Simulation summary

transition state of the gas-phase ligand exchange Ru(Me-amd)2(CO)2 + SiH2I2 → Ru(Me-amd)I(CO)2 + SiH2IN(C(CH3)(NCH3))(CH3), singlet path; Me-amd: N,N'-dimethylacetamidinate by ωB97X-D3(BJ) → Si-N distance (forming bond) 1.77 Å, Si-N Mayer bond order (forming bond) 0.91
the first intermediate in the aqueous cleavage of the Si-N bond of Si(NHSiH3)(NH2)2-NHSiH3 (a cluster model of silicon nitride) by HF with HCl, 3 further explicit waters, etchant at 1 mol/L, its parts already together, associative path; at this point: adduct by B3LYP-D4/C-PCM → Si-N distance (bond to the leaving group) 1.721 Å, Si-F distance (new bond) 1.724 Å, angle between the new bond and the bond to the leaving group 90 degrees
fourth transition state in the aqueous cleavage of the Si-N bond of SiF3-N(SiH3)2 (a cluster model of silicon nitride) by water (helped by acetic acid), 3 further explicit waters, etchant at 1 mol/L, associative path; at this point: Si-N breaks by B3LYP-D4/C-PCM → Si-N distance (bond to the leaving group) 2.365 Å, magnitude of the imaginary frequency 163 cm-1
the third transition state in the aqueous cleavage of the Si-N bond of Si(OH)3-NHSi(NH2)3 (a cluster model of silicon nitride) by OH⁻, 3 further explicit waters, etchant at 1 mol/L, associative path; at this point: Si-N breaks and H transfer by B3LYP-D4/C-PCM → Si-N distance (bond to the leaving group) 2.399 Å, magnitude of the imaginary frequency 152 cm-1
third transition state in the aqueous cleavage of the Si-N bond of Si(OH)F2-NHSiH3 (a cluster model of silicon nitride) by HF2⁻ with NH4⁺, 3 further explicit waters, etchant at 1 mol/L, its parts already together, associative path; at this point: Si-O forms by B3LYP-D4/C-PCM → Si-N distance (bond to the leaving group) 1.952 Å, magnitude of the imaginary frequency 89 cm-1, Si-O distance (forming bond) 2.572 Å, angle between the forming bond and the bond to the leaving group 89 degrees
first transition state in aqueous cleavage of the Si-N bond of Si(NHSiH3)(NH2)2-NHSiH3 (cluster model of silicon nitride) by HF with H3PO4, 3 further explicit waters, etchant at 1 mol/L, its parts already together, associative path; at this point: Si-F forms by B3LYP-D4/C-PCM → Si-N distance (bond to the leaving group) 1.682 Å, magnitude of the imaginary frequency 90 cm-1, Si-F distance (forming bond) 2.496 Å, angle between the forming bond and the bond to the leaving group 76 degrees
intermediate in the aqueous cleavage of the Si-N bond of Si(OH)3-NHSiH3 (a cluster model of silicon nitride) by water, 2 further explicit waters, in pure water, associative path; at this point: adduct by B3LYP-D4/C-PCM → Si-N distance (bond to the leaving group) 2.031 Å
the intermediate in the aqueous cleavage of the Si-N bond of Si(NH2)2(OH)-NH2 (a cluster model of silicon nitride) by F⁻ with NH4⁺, 3 further explicit waters, etchant at 1 mol/L, its parts already together, associative path; at this point: adduct by B3LYP-D4/C-PCM → Si-N distance (bond to the leaving group) 2.022 Å, Si-F distance (new bond) 1.709 Å, angle between the new bond and the bond to the leaving group 179 degrees